Computed values

Task: estimate the DD-PBE0 on HSE06 geometries result for Re on Ga's site in wurtzite GaN (space group P63mc) (charge +2, spin 1, about C3v symmetry, nucleus: N with 4 Ga at 1.93 to 1.96 Å, 3.77 Å from the atom with the most spin, mean of 6 alike).
Answer: isotropic ¹⁴N hfcc 0.77 MHz, dipolar hyperfine coupling T of ¹⁴N (A∥ = A_iso + 2T) 0.15 MHz and Voronoi spin population of the atom 0.005 electrons

Q: What does DD-PBE0 on HSE06 geometries give for C on N's site next to Si on B's site in BN (space group F-43m) (charge +1, spin 1/2, about C3v symmetry, nucleus: N with 3 B at 1.57 Å and 1 Si at 1.69 Å, 2.81 Å from the atom with the most spin, mean of 3 alike) (remark: probably depends on the cell's size)?
A: The isotropic ¹⁴N hfcc is 1.21 MHz, the dipolar hyperfine coupling T of ¹⁴N (A∥ = A_iso + 2T) is 1.70 MHz, the quadrupolar coupling constant CQ for nitrogen-14 is -0.75 MHz and the Voronoi spin population of the atom is 0.024 electrons.

Task: estimate the HSE06 result for the Mg_Al–v_Al pair in wurtzite AlN (space group No. 186) (charge -1, spin 3/2, about Cs symmetry, nucleus: N with 2 Al at 1.83 Å and 1 Mg at 2.02 Å, with the most spin).
Answer: isotropic ¹⁴N hfcc 10.1 MHz, dipolar hyperfine coupling T of ¹⁴N (A∥ = A_iso + 2T) 11.8 MHz, quadrupolar coupling constant CQ for nitrogen-14 5.67 MHz, asymmetry parameter η 0.16, Voronoi spin population of the atom 0.806 electrons and s-orbital spin population in the atom's PAW sphere 0.021 electrons